Calculated properties

Sc3GaAl2N6 (space group Cm), +1.6% uniaxial strain along [001], other dimensions held; r²SCAN; mean nearest-neighbour (NN) spacing 1.973 Å; smallest first-neighbour distance of scandium 2.042 Å; longest Sc bond length in the first coordination shell 2.474 Å